Simulation summary

Calculations on tetragonal Fe$_3$GeAl$_2$ in P4/mmm, No. 123 with r2SCAN (remark: doubtful: it relaxed to a cell whose proportions differ from the given one's by over 8%) yield an elastic constant C44 of 41.45 GPa and a largest spin moment on one atom of 2.304 μB.
Calculations on tetragonal intermetallic TiAg$_2$ in P4/nmm, No. 129 with PET-OMat-S (machine-learned potential) yield an elastic constant C44 of 47.86 GPa, a Poisson's ratio (Hill average) of 0.354, a longitudinal speed of sound in a polycrystal of 4.002 km/s, a transverse speed of sound in a polycrystal of 1.901 km/s and an elastic Debye temperature of 244.8 K.
With MACE-MPA-0 (machine-learned potential), we obtain for rhombohedral Ga$_2$B$_2$As$_3$Sb in R3m, No. 160 an elastic constant C44 of 31.79 GPa, a Poisson's ratio (Hill average) of 0.291, a Vickers hardness (empirical estimate) of 5.584 GPa, a longitudinal speed of sound in a polycrystal of 4.862 km/s, a transverse speed of sound in a polycrystal of 2.641 km/s and an elastic Debye temperature of 323.9 K.
Calculations on Cu2InBSe4 in I-4 with SevenNet-l3i5+D3(BJ) (machine-learned potential) yield an elastic constant C44 of 26.28 GPa, a Poisson's ratio (Hill average) of 0.364, a longitudinal speed of sound in a polycrystal of 4.136 km/s, a transverse speed of sound in a polycrystal of 1.913 km/s and an elastic Debye temperature of 234.6 K.
Calculations on ZrAgGe2 in P4/nmm with MACE-MPA-0 (machine-learned potential) yield an elastic constant C44 of 72.40 GPa, a Poisson's ratio (Hill average) of 0.267, a longitudinal speed of sound in a polycrystal of 5.249 km/s, a transverse speed of sound in a polycrystal of 2.958 km/s and an elastic Debye temperature of 372.3 K.
Calculations on rhombohedral Ca$_2$CuO$_2$Cl in R-3m, No. 166 with PET-OMAD-S+D3(BJ) (machine-learned potential) yield an elastic constant C44 of 28.68 GPa, a Poisson's ratio (Hill average) of 0.306, a longitudinal speed of sound in a polycrystal of 5.704 km/s, a transverse speed of sound in a polycrystal of 3.014 km/s and an elastic Debye temperature of 389.4 K.
With PET-OMAD-S+D3(BJ) (machine-learned potential), we obtain for rhombohedral Sb$_2$S$_2$Te in R-3m, No. 166 an elastic constant C44 of 36.06 GPa and a Poisson's ratio (Hill average) of 0.290.
Calculations on Hg2Zn2Se3Te in P-4m2 with Stillinger-Weber (force field) yield an elastic constant C44 of 22.04 GPa, a Poisson's ratio (Hill average) of 0.345, a longitudinal speed of sound in a polycrystal of 3.412 km/s, a transverse speed of sound in a polycrystal of 1.659 km/s and an elastic Debye temperature of 186.2 K.